Computed values

Crystal & Symmetry & Case & Theory & Remark & Result & measured \\
\hline
c-Si & - & Ru in an interstitial position (Ru$_{\mathrm{i}}$), energetically preferred configuration in each charge state & HSE06 & - & E(0/-) - E$_{VBM}$ 1.13 eV; pressure derivative of the (0/-1) level position above the valence-band maximum -19 meV/GPa; rate of change with pressure of E$_{C}$ − E$_{T}$ for the (0/-1) level 1 meV/GPa & Si (Fd-3m): defect level below the conduction band = 0.14 eV (single crystal, for Ru, acceptor, interstitial, DLTS) \\
3C-SiC & F-43m & Sb substitutional on Si (SbSi) & r²SCAN with HSE06 band edges + a hydrogenic model with r²SCAN's band mass & this method missed its lab check & E(+/0) - E$_{VBM}$ 2.19 eV; E$_{CBM}$ - E(+/0) 0.04 eV & - \\
HfO2 & Pca21 & interstitial Pd & r²SCAN with HSE06 band edges & a lower state may be missing; less sure for a partly filled d or f shell; the host's gap may be too narrow & E(2+/+) - E$_{VBM}$ 2.47 eV; E$_{CBM}$ - E(2+/+) 3.61 eV; E(+/0) - E$_{VBM}$ 2.79 eV; E$_{CBM}$ - E(+/0) 3.29 eV; E(0/2-) - E$_{VBM}$ 4.65 eV; E$_{CBM}$ - E(0/2-) 1.43 eV & - \\